DFT results

According to PET-OMAD-S (machine-learned potential), In2Al5P3As4 (No. 160) has a lowest zone-center optical phonon frequency (negative if imaginary) of 34.09 cm⁻¹.

According to r²SCAN, TaCrSiC3 (No. 156) (using the TaMoSiC3 cell parameters) has a lowest zone-center optical phonon frequency (negative if imaginary) of 91.22 cm⁻¹.

According to PBEsol, Al3B2As5 (No. 44) (using the Ga3B2As5 cell parameters) has a lowest zone-center optical phonon frequency (negative if imaginary) of 70.98 cm⁻¹.

According to r2SCAN+D3(BJ), O1-NiO2 (P-3m1) (+0.75% uniaxial strain along [1-100]) has a lowest zone-center optical phonon frequency (negative if imaginary) of 527.0 cm⁻¹, an average κL at 300 K of 246.4 W/(m K), a basal-plane (⊥ c) lattice thermal conductivity at T = 300 K of 367.5 W/(m K), a c-axis component of the lattice thermal conductivity tensor at 300 K of 4.251 W/(m K) and an isotropic average of the lattice thermal conductivity tensor at 300 K in the absence of isotopic disorder of 298.3 W/(m K).

At the MACE-MPA-0 (machine-learned potential) level, TiPt6Pd (P4/mmm) shows a lowest zone-center optical phonon frequency (negative if imaginary) of 78.66 cm⁻¹.

According to PBEsol, Na2HgTe2 (No. 139) has a lowest zone-center optical phonon frequency (negative if imaginary) of -26.09 cm⁻¹, a relative permittivity εr (electronic contribution, averaged over directions) of 5.327 and a n∞ (orientational average) of 2.308.

At the r²SCAN level, omega-phase Ti (-0.75% [0001] uniaxial strain) shows a lowest zone-center optical phonon frequency (negative if imaginary) of 151.7 cm⁻¹.

At the r²SCAN level, Zr2GaSb3 (No. 115) (shear strain of +3.6% between the [100] and [001] directions) shows a lowest zone-center optical phonon frequency (negative if imaginary) of 79.92 cm⁻¹.